Cu diffusion in Rh (bulk)
functional: DFT (r2SCAN)
remark: this method missed its lab check
energy of substitutional Cu above the most favourable Cu configuration there: 0.00 eV
ΔE(Cu_Rh–V_Rh) vs. the lowest-energy Cu configuration there: 1.79 eV